Formula & Space group & System & Functional & Result \\
\hline
C54 TiSi$_{2}$ & - & spin-orbit: if heavy & linear response in r2SCAN & electron-phonon coupling parameter λ$_{el}$-ph 0.30 \\
CuOsF$_{6}$ & P$\bar{1}$ & - & r2SCAN+U & calculated density 6.06 g cm⁻³; energy relative to competing phases 24 meV/atom \\